Computed values

monoclinic HfO₂(1̄11) after fluorination to a coverage of 18.3 F/nm², recoil ejection of HfF5 from the surface, HfF₅ (bridging ligands included) given a 11.4 eV kick normal to and out of the surface, 3 Hf-O and 7 F-Hf bonds to the surface, Hf lying 1.78 Å below the top atom, 1.31 nm² lateral cell, 0 K, one MD run, desorbing fragment = kicked atoms with retained ligands, minus any fragments that broke loose by r2SCAN molecular dynamics (remark: may be off, as the trajectory didn't conserve energy well) => rise of the departing fragment (at 312.92 fs) 3.51 Å, rise of the departing fragment (at 399.1 fs) 4.01 Å, rise of the departing fragment (at 477.1 fs) 4.51 Å, rise of the departing fragment (at 558.1 fs) 5.01 Å